Calculated properties

## InNbS2 (P63/mmc)
DFT-r2SCAN results
plasma frequency ωp: 2.39 eV
rms Fermi velocity ⟨v_F²⟩^(1/2): 3.38 ×10⁵ m/s
interconnect figure of merit ρλ: 33.1 ×10⁻¹⁶ Ω m²
lowest plasma frequency ωp: 2.01 eV
maximum plasma frequency: 2.56 eV
product of resistivity and electron mean free path along the most favourable axis: 27.8 ×10⁻¹⁶ Ω m²

## Ba3Pd2Ag7 (R-3m)
DFT-r2SCAN results
plasma frequency ωp: 3.48 eV
rms Fermi velocity ⟨v_F²⟩^(1/2): 4.60 ×10⁵ m/s
interconnect figure of merit ρλ: 20.6 ×10⁻¹⁶ Ω m²
lowest plasma frequency ωp: 3.36 eV
maximum plasma frequency: 3.71 eV
product of resistivity and electron mean free path along the most favourable axis: 18.4 ×10⁻¹⁶ Ω m²

## W2RuIr (Pmma)
DFT-r2SCAN results
plasma frequency ωp: 7.27 eV
rms Fermi velocity ⟨v_F²⟩^(1/2): 6.42 ×10⁵ m/s
interconnect figure of merit ρλ: 6.38 ×10⁻¹⁶ Ω m²
lowest plasma frequency ωp: 6.64 eV
maximum plasma frequency: 7.95 eV
product of resistivity and electron mean free path along the most favourable axis: 5.27 ×10⁻¹⁶ Ω m²

## W3Mn (Pm-3n)
DFT-r2SCAN results
plasma frequency ωp: 2.22 eV
rms Fermi velocity ⟨v_F²⟩^(1/2): 2.12 ×10⁵ m/s
interconnect figure of merit ρλ: 24.7 ×10⁻¹⁶ Ω m²

## ScRuRhAl (Pmmm)
DFT-r2SCAN results
plasma frequency ωp: 5.37 eV
rms Fermi velocity ⟨v_F²⟩^(1/2): 6.55 ×10⁵ m/s
interconnect figure of merit ρλ: 11.6 ×10⁻¹⁶ Ω m²
lowest plasma frequency ωp: 5.15 eV
maximum plasma frequency: 5.47 eV
product of resistivity and electron mean free path along the most favourable axis: 10.5 ×10⁻¹⁶ Ω m²

## Sr2Mg4Zn3Al (P-4m2)
DFT-r2SCAN results
plasma frequency ωp: 5.36 eV
rms Fermi velocity ⟨v_F²⟩^(1/2): 6.99 ×10⁵ m/s
interconnect figure of merit ρλ: 12.6 ×10⁻¹⁶ Ω m²
lowest plasma frequency ωp: 4.36 eV
maximum plasma frequency: 5.80 eV
product of resistivity and electron mean free path along the most favourable axis: 10.6 ×10⁻¹⁶ Ω m²

## Hf4ZrMnSb2 (I4/mcm)
DFT-r2SCAN results
plasma frequency ωp: 2.95 eV
rms Fermi velocity ⟨v_F²⟩^(1/2): 3.12 ×10⁵ m/s
interconnect figure of merit ρλ: 20.1 ×10⁻¹⁶ Ω m²
lowest plasma frequency ωp: 2.24 eV
maximum plasma frequency: 4.01 eV
product of resistivity and electron mean free path along the most favourable axis: 12.4 ×10⁻¹⁶ Ω m²

## TaV2Sn (P4/mmm)
DFT-r2SCAN results
plasma frequency ωp: 2.64 eV
rms Fermi velocity ⟨v_F²⟩^(1/2): 3.01 ×10⁵ m/s
interconnect figure of merit ρλ: 22.6 ×10⁻¹⁶ Ω m²
lowest plasma frequency ωp: 2.48 eV
maximum plasma frequency: 2.72 eV
product of resistivity and electron mean free path along the most favourable axis: 22.1 ×10⁻¹⁶ Ω m²

## YbAgSi (P-62m)
DFT-r2SCAN results
plasma frequency ωp: 2.77 eV
rms Fermi velocity ⟨v_F²⟩^(1/2): 1.65 ×10⁵ m/s
interconnect figure of merit ρλ: 17.6 ×10⁻¹⁶ Ω m²
lowest plasma frequency ωp: 2.47 eV
maximum plasma frequency: 3.30 eV
product of resistivity and electron mean free path along the most favourable axis: 12.9 ×10⁻¹⁶ Ω m²

## Ti5Pt6Zn (Immm)
DFT-r2SCAN results
plasma frequency ωp: 2.88 eV
rms Fermi velocity ⟨v_F²⟩^(1/2): 2.73 ×10⁵ m/s
interconnect figure of merit ρλ: 18.7 ×10⁻¹⁶ Ω m²
lowest plasma frequency ωp: 2.55 eV
maximum plasma frequency: 3.26 eV
product of resistivity and electron mean free path along the most favourable axis: 13.0 ×10⁻¹⁶ Ω m²

## FePt2 (I4/mmm)
DFT-r2SCAN results
plasma frequency ωp: 7.11 eV
rms Fermi velocity ⟨v_F²⟩^(1/2): 7.00 ×10⁵ m/s
interconnect figure of merit ρλ: 7.69 ×10⁻¹⁶ Ω m²
lowest plasma frequency ωp: 5.55 eV
maximum plasma frequency: 7.77 eV
product of resistivity and electron mean free path along the most favourable axis: 6.14 ×10⁻¹⁶ Ω m²

## La5Cu2 (C2/c)
DFT-r2SCAN results
plasma frequency ωp: 1.97 eV
rms Fermi velocity ⟨v_F²⟩^(1/2): 2.08 ×10⁵ m/s
interconnect figure of merit ρλ: 28.7 ×10⁻¹⁶ Ω m²
lowest plasma frequency ωp: 1.87 eV
maximum plasma frequency: 2.04 eV
product of resistivity and electron mean free path along the most favourable axis: 26.2 ×10⁻¹⁶ Ω m²

## MnZrSe4 (C2/m)
r2SCAN+rVV10 results
plasma frequency ωp: 1.70 eV
rms Fermi velocity ⟨v_F²⟩^(1/2): 3.44 ×10⁵ m/s
interconnect figure of merit ρλ: 60.9 ×10⁻¹⁶ Ω m²
lowest plasma frequency ωp: 1.32 eV
maximum plasma frequency: 1.88 eV
product of resistivity and electron mean free path along the most favourable axis: 51.3 ×10⁻¹⁶ Ω m²

## BaY3Ru (P63/mmc)
DFT-r2SCAN results
plasma frequency ωp: 2.09 eV
rms Fermi velocity ⟨v_F²⟩^(1/2): 2.82 ×10⁵ m/s
interconnect figure of merit ρλ: 35.0 ×10⁻¹⁶ Ω m²
lowest plasma frequency ωp: 1.75 eV
maximum plasma frequency: 2.65 eV
product of resistivity and electron mean free path along the most favourable axis: 23.3 ×10⁻¹⁶ Ω m²

## YSc2Cu2Ga2 (R-3m)
DFT-r2SCAN results
plasma frequency ωp: 2.18 eV
rms Fermi velocity ⟨v_F²⟩^(1/2): 3.36 ×10⁵ m/s
interconnect figure of merit ρλ: 36.6 ×10⁻¹⁶ Ω m²
lowest plasma frequency ωp: 1.84 eV
maximum plasma frequency: 2.34 eV
product of resistivity and electron mean free path along the most favourable axis: 31.8 ×10⁻¹⁶ Ω m²

## Ti6CuSn2 (P-62m)
DFT-r2SCAN results
plasma frequency ωp: 1.97 eV
rms Fermi velocity ⟨v_F²⟩^(1/2): 2.09 ×10⁵ m/s
interconnect figure of merit ρλ: 29.4 ×10⁻¹⁶ Ω m²
lowest plasma frequency ωp: 1.18 eV
maximum plasma frequency: 2.98 eV
product of resistivity and electron mean free path along the most favourable axis: 14.0 ×10⁻¹⁶ Ω m²

## Fe2Ga (P63/mmc)
DFT-r2SCAN results
plasma frequency ωp: 5.88 eV
rms Fermi velocity ⟨v_F²⟩^(1/2): 5.12 ×10⁵ m/s
interconnect figure of merit ρλ: 9.86 ×10⁻¹⁶ Ω m²
lowest plasma frequency ωp: 5.16 eV
maximum plasma frequency: 6.21 eV
product of resistivity and electron mean free path along the most favourable axis: 9.04 ×10⁻¹⁶ Ω m²

## La4ZnSe3 (I4/mmm)
r2SCAN+rVV10 results
plasma frequency ωp: 2.23 eV
rms Fermi velocity ⟨v_F²⟩^(1/2): 3.44 ×10⁵ m/s
interconnect figure of merit ρλ: 36.6 ×10⁻¹⁶ Ω m²
lowest plasma frequency ωp: 2.08 eV
maximum plasma frequency: 2.50 eV
product of resistivity and electron mean free path along the most favourable axis: 26.9 ×10⁻¹⁶ Ω m²

## Hf3GaCN (P-3m1)
DFT-r2SCAN results
plasma frequency ωp: 3.16 eV
rms Fermi velocity ⟨v_F²⟩^(1/2): 4.38 ×10⁵ m/s
interconnect figure of merit ρλ: 22.9 ×10⁻¹⁶ Ω m²
lowest plasma frequency ωp: 1.79 eV
maximum plasma frequency: 3.66 eV
product of resistivity and electron mean free path along the most favourable axis: 17.4 ×10⁻¹⁶ Ω m²

## Pd4PtIn (Cmmm)
DFT-r2SCAN results
plasma frequency ωp: 4.66 eV
rms Fermi velocity ⟨v_F²⟩^(1/2): 3.74 ×10⁵ m/s
interconnect figure of merit ρλ: 10.4 ×10⁻¹⁶ Ω m²
lowest plasma frequency ωp: 4.14 eV
maximum plasma frequency: 5.24 eV
product of resistivity and electron mean free path along the most favourable axis: 8.74 ×10⁻¹⁶ Ω m²

## MnNiIr2 (I4/mmm)
DFT-r2SCAN results
plasma frequency ωp: 4.99 eV
rms Fermi velocity ⟨v_F²⟩^(1/2): 4.07 ×10⁵ m/s
interconnect figure of merit ρλ: 9.10 ×10⁻¹⁶ Ω m²
lowest plasma frequency ωp: 3.74 eV
maximum plasma frequency: 5.50 eV
product of resistivity and electron mean free path along the most favourable axis: 7.81 ×10⁻¹⁶ Ω m²

## CaZn2In2 (I4/mmm)
DFT-r2SCAN results
plasma frequency ωp: 6.31 eV
rms Fermi velocity ⟨v_F²⟩^(1/2): 9.83 ×10⁵ m/s
interconnect figure of merit ρλ: 12.4 ×10⁻¹⁶ Ω m²
lowest plasma frequency ωp: 5.86 eV
maximum plasma frequency: 6.52 eV
product of resistivity and electron mean free path along the most favourable axis: 12.0 ×10⁻¹⁶ Ω m²

## La2Pd3Ga (Fmmm)
DFT-r2SCAN results
plasma frequency ωp: 3.32 eV
rms Fermi velocity ⟨v_F²⟩^(1/2): 3.91 ×10⁵ m/s
interconnect figure of merit ρλ: 19.0 ×10⁻¹⁶ Ω m²
lowest plasma frequency ωp: 2.97 eV
maximum plasma frequency: 3.67 eV
product of resistivity and electron mean free path along the most favourable axis: 14.8 ×10⁻¹⁶ Ω m²

## AgV4S8 (C2/m)
DFT-r2SCAN results
plasma frequency ωp: 0.87 eV
rms Fermi velocity ⟨v_F²⟩^(1/2): 2.01 ×10⁵ m/s
interconnect figure of merit ρλ: 136 ×10⁻¹⁶ Ω m²
lowest plasma frequency ωp: 0.58 eV
maximum plasma frequency: 1.04 eV
product of resistivity and electron mean free path along the most favourable axis: 91.7 ×10⁻¹⁶ Ω m²